DFT results

Calculations on AgRhO2 [P63/mmc, #194] with r2SCAN meta-GGA yield an energy separation between the two highest valence bands of 0.00 eV. Calculations on lacunar spinel AlV4S8 [F-43m, #216] with r²SCAN + spin-orbit coupling yield an orbital moment μL of V for spins parallel to the a axis of -0.012 μ_B. Calculations on MnPd15Zn4 [P4/mmm, #123] with r2SCAN meta-GGA yield a 3d orbital population per Mn atom (occupied states) of 5.4, an occupied Mn 3d band center relative to the Fermi level of -2.95 eV, a 4d orbital population per Pd atom (occupied states) of 9.4, an occupied Pd 4d band center relative to the Fermi level of -2.65 eV, a 3d orbital population per Zn atom (occupied states) of 10 and an occupied Zn 3d band center relative to the Fermi level of -7.02 eV. With r2SCAN meta-GGA, we obtain for Ca2Co2RhIr2B4 [Fmmm, #69] a density of states at the Fermi level with spin-orbit coupling of 0.45 per eV per atom and a SOC-corrected cohesive energy of 5.62 eV/atom. Calculations on ScMg3Pt4 [Pmma] with r2SCAN meta-GGA yield a ρλ along the worst axis of 16.1 ×10⁻¹⁶ Ω m². With r2SCAN meta-GGA, we obtain for Co2NiPd6 [C2/m] a ΔEf of 0.0 eV/atom. Calculations on Na2CaIrCl8 [P2/m, #10] with r²SCAN+rVV10 yield a nearest-neighbour Ir–Cl distance of 2.31 angstrom, a nearest-neighbour Ca–Cl distance of 2.60 angstrom and a nearest-neighbour Na–Cl distance of 2.64 angstrom. Calculations on Mg5Au2Ga5 [C2/m, #12] with r2SCAN meta-GGA yield a DOS(EF) of 0.29 per eV per atom. Calculations on Mn2Ru(CN)6 [P-31m, #162] with r2SCAN meta-GGA yield a net magnetization of 0.0 Bohr magnetons per atom. With r2SCAN meta-GGA, we obtain for TaCo3Ga2 [P-3m1, #164] a net magnetization of 0.3 Bohr magnetons per atom. With r2SCAN meta-GGA, we obtain for NaSn5 [P-421m] a mean Bader effective charge QB of Na of 0.83 e and a mean Bader effective charge QB of Sn of -0.17 e. With r2SCAN meta-GGA, we obtain for RbSn2(AsO4)3 [R-3c] a ΔEf of -1.6 eV/atom. Calculations on Ba3Cu2Si4 [C2/m] with r2SCAN meta-GGA yield a DOS(EF) of 0.64 per eV per atom. With r2SCAN meta-GGA, we obtain for SrIrSi2 [Cmcm, #63] a hyperbolic window width of 0.00 eV and an average imaginary part of the interband relative permittivity (800–2500 nm) of 24. With r2SCAN meta-GGA, we obtain for PrRhO3 [Pnma, #62] an elastic stiffness constant C44 of 48.5 GPa, an elastic stiffness constant C55 of 115 GPa and an elastic stiffness constant C66 of 78.1 GPa. Calculations on monoclinic CaGe2O5 with r²SCAN shifted to the HSE06 gap yield a lowest photon energy with direct absorption coefficient α_dir ≥ 1 μm⁻¹ of 5.06 eV, a theoretical onset energy in excess of the band gap Eg of 0.43 eV, a lowest photon energy with direct absorption coefficient α_dir ≥ 10 μm⁻¹ of 5.97 eV, an α at 589 nm (direct transitions only) of 0.00 per μm and an ideal solar conversion efficiency of a 0.5 micron thick PV cell without phonon-assisted absorption of 0.0 %. With r2SCAN meta-GGA, we obtain for Na4CmO4 [C2/m] an E(VB) − E(VB−1) in the spin channel of the valence-band maximum of 0.32 eV. Calculations on La8IrIn3 [P63mc] with r2SCAN meta-GGA yield a principal component of the electric field gradient at the indium site of -4.15 ×10²¹ V/m², a ηQ(In) of 0.43, an unsigned quadrupole coupling constant (QCC) of In of 77.4 MHz and a highest-frequency In NQR line of 12.7 MHz. Calculations on Zr2SnN [P63/mmc] with r2SCAN meta-GGA yield a mean Bader effective charge QB of Zr of 1.50 e, a mean Bader effective charge QB of Sn of -1.02 e and a mean Bader effective charge QB of N of -1.97 e. Calculations on C12H8MnN8 [P21, #4] with r²SCAN+rVV10 yield a modulus of rigidity (G) of 5.1 GPa, a Young's modulus of elasticity of 13.9 GPa, a lateral contraction ratio ν of 0.36, a density ρ of 1.75 g/cm³, a hydrostatic bulk modulus of 16.2 GPa and an A^U of 4.9. Calculations on V6FeRu5 [Immm, #71] with r2SCAN meta-GGA yield a free-carrier plasma frequency of 4.22 eV, a root-mean-square Fermi velocity of 3.04 ×10⁵ m/s, a figure of merit ρ0λ of 9.25 ×10⁻¹⁶ Ω m², a minimum plasma energy ħω_p of 3.85 eV, a largest principal plasma frequency of 4.43 eV and a product of resistivity and electron mean free path along the most favourable axis of 8.01 ×10⁻¹⁶ Ω m². With r²SCAN+U+rVV10, we obtain for Co3(PO4)2·8H2O [C2/m] an average atomic basin volume of cobalt from Bader analysis of 9.2 Å³, an average atomic basin volume of hydrogen from Bader analysis of 1.6 Å³, an average atomic basin volume of phosphorus from Bader analysis of 2.8 Å³ and an average atomic basin volume of oxygen from Bader analysis of 14.5 Å³. Calculations on TmHIBr [R3m] with r²SCAN+rVV10 yield an electron mass m* in the basal (ab) plane of 1.2 mₑ and an effective electron mass in the c direction of 0.55 mₑ. Calculations on MnPO4 [C2/c, #15] with r²SCAN+U yield a volume per atom of 12 Å³ per atom.